Relaxed structures from a DFT study of these cases:
- rock-salt MgO with 4 Be for Mg in 16 formula units; one quasi-random cell, stress-free
- wurtzite MgO with 4 Be for Mg in 16 formula units; one quasi-random cell, stress-free
- wurtzite BeO; stress-free

They can include metastable forms, forms that only their symmetry keeps from distorting, and reference structures, such as a clean host or a free molecule. Many lattices were held, and may come from another functional. Learned potentials proposed many of the starting structures, and made any amorphous part.

A crystal, started in the rock salt structure (4 Be, 12 Mg and 16 O atoms), loosely relaxed in PBEsol with the lattice free:
32
Lattice="4.1921 4.136 4.1252 4.1869 4.2385 -4.2224 -4.1804 4.2268 -4.2276" pbc="T T T"
Be 0.366 7.986 -7.86
O -2.031 6.374 -6.341
O 2.113 8.453 -4.578
Mg 0.059 8.407 -4.466
O -0.141 6.294 -4.431
Mg 2.124 6.336 -4.251
O 4.161 6.521 -4.265
O 1.955 4.31 -4.211
Mg 4.162 8.546 -4.187
O 0.132 8.366 -2.373
O 4.111 4.317 -2.273
O -0.136 4.249 -2.177
Mg 2.1 4.233 -2.195
Mg -0.141 6.314 -2.221
Mg 4.205 6.357 -2.233
O 1.991 6.477 -2.171
O 4.154 8.58 -2.168
O -1.918 2.242 -2.124
Mg 6.311 8.51 -2.141
Be 3.639 10.039 -1.858
Be -1.66 3.793 -1.803
Be 1.545 7.999 -1.78
O 1.843 8.315 -0.223
O 2.076 4.263 -0.097
O 4.185 6.303 -0.13
Mg 6.287 6.338 -0.137
O 0.012 6.417 -0.081
Mg 4.133 8.341 -0.113
Mg 1.951 2.124 0.025
Mg 2.134 6.243 -0.033
O 2.066 2.264 2.023
Mg 4.312 6.156 2.03

A crystal, started in the rock salt structure (4 Be, 12 Mg and 16 O atoms), loosely relaxed in PBEsol with the lattice free:
32
Lattice="4.1383 4.1559 4.0907 4.2458 4.2623 -4.3049 -4.0483 4.172 -4.1971" pbc="T T T"
Be 0.652 6.865 -6.852
O 2.215 10.354 -6.422
O 0.258 8.265 -6.301
Mg 4.256 8.358 -4.358
Mg -1.891 6.284 -4.29
Mg 2.104 6.24 -4.236
Mg 0.197 8.284 -4.222
O 4.33 10.473 -4.229
O 0.078 6.259 -4.089
O -2.135 4.204 -4.049
O 2.237 8.384 -4.033
Be 2.668 8.835 -2.572
Be -1.833 4.498 -2.436
O 6.205 10.442 -2.324
Mg 2.249 4.063 -2.225
O 2.139 6.053 -2.154
Mg 4.164 6.165 -2.223
O 4.104 8.25 -2.235
Mg 6.216 8.39 -2.208
O 2.132 10.315 -2.236
O -0.247 4.141 -2.11
Mg 0.133 6.289 -2.075
Be 0.484 8.673 -0.53
Mg 2.143 6.19 -0.167
Mg 6.267 6.3 -0.157
O 6.148 8.303 -0.16
Mg 4.154 8.365 -0.187
O 0.011 1.903 -0.054
O 2.063 4.095 -0.051
O 4.156 6.215 -0.099
Mg 4.049 6.24 1.938
O 4.053 4.162 2.195

A crystal, started in the rock salt structure (4 Be, 12 Mg and 16 O atoms), loosely relaxed in PBEsol with the lattice free:
32
Lattice="4.2098 4.1633 4.1877 4.2245 4.1901 -4.2294 -4.1242 4.1048 -4.2146" pbc="T T T"
Be 0.552 6.801 -6.841
O 0.091 8.151 -6.275
O 2.15 10.172 -6.296
Be 2.432 8.581 -5.931
O 2.193 8.285 -4.37
Mg -0.039 4.138 -4.189
Mg -1.996 6.181 -4.18
Mg 2.059 6.159 -4.203
Mg 0.099 8.193 -4.202
Mg 4.232 8.295 -4.166
O 0.006 6.179 -4.066
O 4.317 10.439 -4.137
Mg 2.184 4.026 -2.17
Mg 4.163 6.076 -2.155
O 4.092 8.183 -2.15
O 2.091 10.234 -2.157
O 6.204 10.426 -2.231
O -0.207 4.101 -2.054
O 2.114 6.02 -2.144
Mg 0.096 6.238 -2.059
Mg 6.2 8.34 -2.082
Be 2.631 8.755 -1.91
Be 0.468 8.575 -0.573
O 2.077 8.317 -0.413
O 0.005 1.845 -0.059
Mg 2.146 6.187 -0.148
O 2.042 4.074 0.017
O 4.161 6.183 -0.014
Mg 6.304 6.273 0.03
O 6.15 8.26 -0.044
Mg 4.082 6.227 2.023
O 4.033 4.17 2.184

A crystal, started in the rock salt structure (4 Be, 12 Mg and 16 O atoms), relaxed in PBEsol with the lattice free:
32
Lattice="4.1734 4.1619 4.0975 4.2664 4.2667 -4.2954 -4.0694 4.1627 -4.2023" pbc="T T T"
O 0.324 8.432 -6.595
Be 1.851 7.973 -6.204
O 2.21 8.411 -4.715
O 0.116 6.259 -4.474
Mg 2.284 10.433 -4.467
Mg 0.195 8.402 -4.37
O 2.456 4.274 -4.255
Mg 2.324 6.366 -4.34
Be 4.105 12.138 -4.003
O 0.297 8.378 -2.356
Mg 0.041 6.251 -2.267
Mg 4.348 6.447 -2.331
O 2.189 6.489 -2.26
O 4.41 8.582 -2.28
O 2.399 10.497 -2.306
O -1.906 2.215 -2.159
O 0.259 4.253 -2.249
Mg 2.239 4.253 -2.174
Mg 0.17 2.167 -2.135
Be 3.841 9.992 -1.92
Be 1.738 8.021 -1.819
O 2.206 8.353 -0.366
O 4.311 6.331 -0.212
O 0.095 6.371 -0.188
O 0.067 2.269 -0.075
Mg 0.064 4.272 -0.13
O 2.224 4.293 -0.138
Mg 2.182 6.334 -0.076
Mg 4.262 8.344 -0.149
Mg 2.034 2.061 -0.028
O 2.124 2.267 1.97
Mg 2.217 4.282 1.987

A crystal, started in the wurtzite structure (4 Be, 12 Mg and 16 O atoms), loosely relaxed in PBEsol with the lattice free:
32
Lattice="6.6362 0.0244 0.0422 0.047 5.7503 4.3072 0.0047 -5.7483 4.3047" pbc="T T T"
Mg 3.352 -1.977 2.135
O 1.674 -1.034 2.056
O 4.987 -0.718 2.131
Mg 1.719 0.945 2.063
O 3.354 2.229 2.106
Mg 6.611 -1.911 2.228
O 6.486 1.805 2.185
Be 5.279 0.824 2.579
O 3.414 -2.178 4.112
O 1.716 0.857 4.085
O 4.724 -4.584 4.241
O 5.035 0.935 4.176
Mg 3.307 1.957 4.181
O 3.148 3.992 4.226
O 1.522 -5.114 4.35
O 6.629 -1.944 4.35
Mg 1.766 -1.084 4.302
O 0.145 3.918 4.307
Mg 6.562 -3.915 4.388
Mg 0.117 1.892 4.365
Mg 4.931 4.959 4.366
Mg 4.915 -1.013 4.462
Be 1.649 4.773 4.651
Be 3.722 -3.532 4.847
O 3.296 1.905 6.126
O 1.881 -1.123 6.294
Mg 0.055 -1.945 6.514
O 4.812 -1.018 6.538
Mg 4.891 0.995 6.53
O 6.677 1.845 6.474
Mg 1.8 0.824 6.663
Be 3.236 -1.815 6.832

A crystal, started in the wurtzite structure (4 Be, 12 Mg and 16 O atoms), loosely relaxed in PBEsol with the lattice free:
32
Lattice="6.6155 0.0497 0.0257 0.0575 5.818 4.324 -0.0269 -5.7644 4.2522" pbc="T T T"
O 1.685 -1.015 2.042
Mg 3.361 -1.954 2.137
O 4.958 -0.674 2.136
Mg 1.731 0.955 2.055
O 3.588 1.917 2.095
Mg 6.595 -1.852 2.189
O 6.467 1.905 2.172
Be 5.04 1.034 2.509
O 4.753 -4.57 4.101
O 3.413 -2.175 4.136
O 1.72 0.918 4.078
O 5.012 1.023 4.2
Mg 3.296 2.054 4.16
O 3.186 4.106 4.206
O 1.502 -5.105 4.285
Mg 6.547 -3.852 4.325
O 0.008 -1.924 4.291
Mg 1.776 -1.035 4.268
Mg 0.107 1.956 4.305
O 0.182 4.011 4.296
Mg 4.906 -0.933 4.358
Mg 4.987 5.089 4.404
Be 1.655 4.873 4.658
Be 3.764 -3.569 4.784
O 3.276 2.016 6.106
O 1.888 -1.034 6.26
Mg 4.901 1.103 6.42
O 0.053 1.937 6.39
Mg 0.044 -1.891 6.454
O 4.776 -0.918 6.481
Mg 1.774 0.938 6.602
Be 3.271 -1.462 6.857
